Computed values

When ZrSe (Pnma) is calculated with DFT-r2SCAN, the mean Bader charge (Zr) is 1.34 e and the mean Bader charge (Se) is -1.34 e.

We ran r2SCAN+rVV10 on Rb2BaO2 (P2_1/c) and found that its distance to the next valence band is 0.00 eV.

We ran DFT-r2SCAN on 119Sn Mössbauer spectroscopy of Ti3Sn (Pm-3n) and found that its isomer shift against CaSnO3 or SnO2 (Sn) is 1.47 mm/s and its quadrupole splitting (Sn) is 0.00 mm/s.

We ran r2SCAN+U+rVV10 on C2H8N2O7V2Zn2 (P2_1) and found that its energy above hull is 89 meV/atom and its density is 3.00 g/cm³.